Simulation summary

We ran r2SCAN + SOC on CrRhCl6 in C2 and found that its Cr orbital moment for magnetization along [0.30 0 1] is -0.017 μ_B, its Rh orbital moment for magnetization along [0.30 0 1] is 0.006 μ_B, its orbital moment μL of Cr for b-axis magnetisation is -0.017 μ_B and its orbital moment μL of Rh for b-axis magnetisation is 0.000 μ_B.
When monoclinic Ba-Al-Bi compound Ba₂Al₂Bi₃ in C2/m is calculated with r2SCAN+rVV10, the heat of formation is -0.60 eV/atom.
We ran DFT-r2SCAN on Zn7Ga6 in R-3m and found that its heat of formation is 0.12 eV/atom.
We ran DFT-r2SCAN on Y8CoIr2 in C2/m and found that its spectral reflectance R(λ) at 450 nm is 50 %, its spectral reflectance R(λ) at 550 nm is 52 %, its spectral reflectance R(λ) at 633 nm is 50 % and its spectral reflectance R(λ) at 650 nm is 51 %.
We ran r2SCAN+rVV10 on rhombohedral potassium silver zinc chloride KAg₂Zn₂Cl₇ in R32 and found that its ⟨q_Bader⟩(K) is 0.87 e, its ⟨q_Bader⟩(Ag) is 0.59 e, its ⟨q_Bader⟩(Zn) is 1.20 e and its ⟨q_Bader⟩(Cl) is -0.63 e.
When tetragonal Pd-Cu-Bi compound Pd₁₂CuBi₃ in P4/mmm is calculated with DFT-r2SCAN, the avg. Bader vol. (Pd) is 16.3 Å³, the avg. Bader vol. (Cu) is 11.8 Å³ and the avg. Bader vol. (Bi) is 18.5 Å³.
When monoclinic thallium titanium bromide Tl₃TiBr₆ in P2₁/c is calculated with r2SCAN+U+rVV10, the ⟨q_Bader⟩(Tl) is 0.70 e, the ⟨q_Bader⟩(Ti) is 1.81 e and the ⟨q_Bader⟩(Br) is -0.65 e.
We ran DFT-r2SCAN on rhombohedral Sc-Ru-Ga compound Sc₂Ru₃Ga in R-3m and found that its unscreened intraband plasma energy is 4.09 eV, its minimum unscreened plasma energy over polarizations is 3.83 eV, its lowest plasmon energy ħω_pl is 9.83 eV, its plasmonic FOM (−Re ε/Im ε) at 633 nm is 0.27, its solar absorptance αs (opaque) is 36 % and its VLT (10 nm film) is 20 %.